According to transition-state theory on rev-vdW-DF2//r2SCAN+rVV10 (no better than guessing on published processes), the initial uptake of triethylaluminium after the inhibitor aniline (100 Pa; a layer with a one-molecule gap in each cell wherever it stays) on clean Ru(0001) surface versus an a-SiO2 surface with 4.1 OH groups per nm² (precursor gas at 10 Pa) (remark: this method missed its lab check on sticking probabilities; first steps on ideal surfaces, not a film's selectivity; one patch of a glass that a learned potential made; the slab has a lower form; this approach missed its lab check on selectivity; uptake on Ru(0001) may be too high) has a log10 of the uptake rate on Ru(0001) over that on SiO2 (150 °C) of 0.0, a log10 of the uptake rate on Ru(0001) over that on SiO2 (250 °C) of 0.0 and a log10 of the uptake rate on Ru(0001) over that on SiO2 (350 °C) of -0.1.